B2 iron rhodium, -4.5% biaxial strain in the (001) plane / PET-OMat-S (machine-learned potential) / E_strain 12.88 meV atom⁻¹ / average of the two in-plane principal stresses (tension taken as positive) -2.800 GPa